Simulation summary

Compound & Space group & Functional & Remark & Mixing enthalpy with respect to Pmmn HfNAt and Pmmn HfNBr [meV per atom] \\
\hline
Hf2N2AtBr & C2/c & optB88-vdW & doubtful: it includes the strain energy of another functional's geometry & -6.750 \\